Computed values

| Formula | Symmetry | Method | Hole-band spin splitting [meV] | VB spin-splitting coefficient α [eV Å] | Spin splitting of the conduction band [meV] | Spin-splitting coefficient α_CB [eV Å] |
|---|---|---|---|---|---|---|
| C38H32Cl4Si2 | P-1 | r2SCAN + SOC | 0.00 | 0.00 | 0.00 | 0.00 |
| In₂CdHgI₄ | C2/m | r2SCAN + SOC | 0.00 | 0.00 | 0.00 | 0.00 |
| BaBO₃H | P2₁/c | r2SCAN + SOC | 0.00 | 0.00 | 0.00 | 0.00 |
| C18H14ClN3O3 | P-1 | r2SCAN + SOC | 0.00 | 0.00 | 0.00 | 0.00 |
| C₉H₆Br₂Cl₂N₄O₂ | P1̄ | r2SCAN + SOC | 0.00 | 0.00 | 0.00 | 0.00 |
| FrPN2 | C2/c | r2SCAN + SOC | 0.00 | 0.00 | 0.00 | 0.00 |
| Ba3(BO3)2 | R-3c | r2SCAN + SOC | 0.00 | 0.00 | 0.00 | 0.00 |
| Tl3PS4 | Pnma | r2SCAN + SOC | 0.00 | 0.00 | 0.00 | 0.00 |
| C₁₇H₁₆O₄S₂ | C2/c | r2SCAN + SOC | 0.00 | 0.00 | 0.00 | 0.00 |
| HfMgNa₂S₄ | P2/m | r2SCAN + SOC | 0.00 | 0.00 | 0.00 | 0.00 |
| Li2ScGaBr6 | R3 | r2SCAN + SOC | 11 | 0.10 | 8 | 0.06 |
| Fr₃GeS₃ | C2/m | r2SCAN + SOC | 0.00 | 0.00 | 0.00 | 0.00 |